{"compound": "adsorbate-free Ta(110)", "system": "surface Ta atom (bonded to H and 10 Ta, and to C and O of the adsorbate; 0.1 Å above the adsorbate-free surface's top heavy atom) beside reacted AlMe2(OiPr) (split into C5H12AlO (on Ta) and H (on Ta)), θ = 0.81 nm⁻²", "method": "r2SCAN ΔSCF on r2SCAN+rVV10 geometries", "remark": "its lab check passed, but had no case like this; other products may be lower", "core-level Ta 4f7/2 binding energy (from the Fermi level, calibrated to one measured line) [eV]": 22.34, "core-level Ta 4f7/2 binding-energy shift (relative to the substrate's own line) [eV]": 0.78, "initial-state part of the Ta 4f7/2 shift (relative to the substrate's own line) [eV]": 0.88, "final-state (screening) part of the Ta 4f7/2 shift (relative to the substrate's own line) [eV]": -0.10}